CdI2-type SnSe2
functional: PET-MAD-S 1.6+D3(BJ) (machine-learned potential)
remark: without LO-TO splitting
top optical phonon: 253 cm⁻¹